Calculated properties

Within r²SCAN, Al3Ni2Ru3Ti2 [P4mm, tetragonal] is found to have a lattice constant a of 3.026 angstrom and a length of lattice vector c of 14.49 angstrom.